According to rev-vdW-DF2//r2SCAN+rVV10, the reaction [C3H7O]* + Hf(NMe2)4 → NMe2* + [C3H7O]Hf(NMe2)3 (Hf(NMe2)4 = tetrakis(dimethylamido)hafnium) at a full inhibitor layer of isopropanol (bound by iPrOH + OH* → C3H7O* + H2O; 5.0 per nm²), less one molecule per cell, on amorphous HfO$_{2}$ with 6.7 OH per 100 Å² of surface (slab cell with a surface area of 1.19 nm²) (remark: not checked against measurements; one patch of a glass that a learned potential made) has an E(adsorbed products) − E(separated reactants) of -0.09 eV and an E(separated products) − E(separated reactants) of 0.49 eV.
At the optB88-vdW//r2SCAN+rVV10 level, the reaction HfCl4 → HfCl4* (between the inhibitors) at a full inhibitor layer of (dimethylamino)dimethyl(octyl)silane (bound by SiMe2(nOct)(NMe2) → SiC12H28N* + ½ H2; 1.9 per nm²), less one molecule per cell, on clean (0001) facet of Ru (slab cell with a surface area of 1.57 nm²) (remark: not checked against measurements; the inhibitors move aside, over an unknown barrier; the reference layer relaxed to a lower form) shows an E(adsorbed products) − E(separated reactants) of -2.53 eV.
At the HSE06-D3(BJ)//r2SCAN+rVV10 level, the reaction O-[C10H23Si]* + HfCl4 → O-HfCl3* + [C10H23Si]Cl at a full inhibitor layer of (dimethylamino)dimethyl(octyl)silane (bound by SiMe2(nOct)(NMe2) + H* → SiC10H23* + C2H7N; 2.8 per nm²), less one molecule per cell, on amorphous SiO$_{2}$ with 4.1 OH per 100 Å² of surface (slab cell with a surface area of 1.45 nm²) (remark: not checked against measurements; one patch of a glass that a learned potential made; the reference layer relaxed to a lower form; the slab has a lower form) shows an E(adsorbed products) − E(separated reactants) of -0.16 eV.
According to optB88-vdW//r2SCAN+rVV10, the reaction C2H5S* → C2H4 + SH* at a full inhibitor layer of diethyl disulfide (bound by Et2S2 → 2 C2H5S*; 2.7 per nm²) on clean (111) facet of Cu (slab cell with a surface area of 1.48 nm²) (remark: r2SCAN+rVV10 missed its lab check on layers' densities and losses) has an E$_{rxn}$, separated final state of 1.21 eV.
According to optB88-vdW//r2SCAN+rVV10, the reaction Hf(NMe2)4 → C8H23HfN4* + H* (by C-H scission; Hf(NMe2)4 = tetrakis(dimethylamido)hafnium) at a full inhibitor layer of pinacolborane (bound by HBpin → BC6H12O2* + ½ H2; 2.7 per nm²) on clean (110) facet of W (slab cell with a surface area of 1.48 nm²) (remark: not checked against measurements; a product has no bond to the surface, and might desorb) has an E(adsorbed products) − E(separated reactants) of -0.02 eV.